First-principles data

According to ωB97X-D3(BJ), gaseous SnCl3(OPh) (name: trichloro(phenoxo)tin) has a Sn–Cl distance (center to ligand) of 2.279 Å, a r(Sn-O) of 1.936 Å, a min ∠Cl-Sn-Cl of 109 °, a largest Cl–Sn–Cl bond angle of 111 °, a smallest ∠(Cl–Sn–O) of 106 ° and a largest ∠Cl–Sn–O of 110 °.
According to ωB97X-D3(BJ), gaseous SnCl2(PMe3)⁺ (doublet, cation of: dichloro(trimethylphosphine)tin) has a Sn–Cl distance (center to ligand) of 2.301 Å, a r(Sn-P) of 2.542 Å, a θ_Cl-Sn-Cl of 110 °, a smallest ∠(Cl–Sn–P) of 98 ° and a largest ∠Cl–Sn–P of 99 °.